Computed values

Formula; Space group; System; Functional; Remark; Result
IrNi6Cu; No. 123; -; r2SCAN meta-GGA; -; "N(E) within ~0.4 eV of E_F 1.021 states/eV per atom; spin polarisation of the electronic states near the Fermi level -51.08 %; maximum local spin moment 0.877 μ_B"
NbMnFeAl; No. 216; (110) slab, 4.2 Å thick film; DFT-LDA; -; net magnetic moment μ 0.64 μB per atom
HfPtPd2; -; (100)-oriented film, t_film ≈ 10 Å, surface ∥ parent {110}_tet, Cu replacing the outermost Pd; r2SCAN meta-GGA; -; N(E) within ~0.2 eV of E_F 0.510 states/eV per atom
ordered ReS0.5Se1.5; No. 2; -; rVV10; -; "hole eff. mass (directional harmonic avg.) 1.026 m_0; Voigt–Reuss–Hill shear modulus 31.01 GPa; aggregate Young's modulus Y (VRH) 78.05 GPa; Poisson's ratio (Voigt–Reuss–Hill average) 0.259"
CoPt3; Pm-3m; Ga substituting for Pt, 4.17% Ga; DFT (PBEsol); -; "N(E) within ~0.4 eV of E_F 1.269 states/eV per atom; spin polarisation of the electronic states near the Fermi level -45.93 %; net spin magnetic moment per cell 21.94 μ_B; maximum local spin moment 1.921 μ_B"
La2Sb; P4/nmm; (101) surface, 8.2 Å film; DFT (PBEsol); -; electron work function 2.54 eV
Sc2AlP3; No. 21; -; r2SCAN meta-GGA; -; formation enthalpy -0.96 eV per atom
Y5ZrN6; No. 12; (010) slab, 15.3 Å thick film; SevenNet-0 (machine-learned potential); -; surface energy 1.48 J/m^2
Fr3FeF6; No. 225; -; DFT (PBEsol); doubtful; electron effective mass 6.39 m_0
Bi6O8S; No. 148; Ge substituting for Bi, 16.7% Ge substitution; v2-sregTM; -; "theoretical largest E_g near the Fermi energy 2.105 eV; theoretical E_LUMO − E_HOMO 0.000 eV"
MgCuVO4; Cmcm; -; HSE06 hybrid DFT; -; "theoretical largest E_g near the Fermi energy 2.812 eV; theoretical E_LUMO − E_HOMO 2.812 eV"
ZrHf2Se6; P-31m; -; MN12-SX; -; theoretical bandgap 1.29 eV
Pd3Cu4; No. 69; -; r2SCAN meta-GGA; -; cell volume per atom 13.0 Å^3/atom
PtTeCl2; P21/m; Sb substituting for Pt, 1 in 8; HSE06 hybrid DFT; doubtful; theoretical largest E_g near the Fermi energy 0.770 eV
Mo3VSe3Te5; No. 156; neutral vanadium antisite on the Mo site (site 2 of 3), 36-atom simulation cell, with respect to the elemental phases; HSE06 hybrid DFT; doubtful: it includes the strain energy of another functional's geometry; E_f -0.17 eV
La2InGa; Fm-3m; (110) surface, 16.2 Å film; r²SCAN+D3(BJ)-ATM; -; electron work function 2.92 eV